Calculated properties

| formula | case | method | remark | out-of-plane IR intensity per cell [km/mol] |
|---|---|---|---|---|
| OH-terminated α-cristobalite SiO2(101) with 4.9 single Si-OH groups per nm² | band of the torsion of OH bonded to Hf (the higher in wavenumber of 2 such; one mode per cell) at the reacting site before the step O-Hf(C5H5)(OH)2* + H2O → O-Hf(OH)3* + CpH (earlier: HfCp(NMe2)3 binds at O-H and loses NMe2 as HNMe2, then H2O replaces the grafted group's NMe2 with OH, releasing HNMe2 (twice)), cell area 1.6 nm² | DFT (PBEsol) | not checked against measurements; less sure, as it couples to atoms that were held | 30 |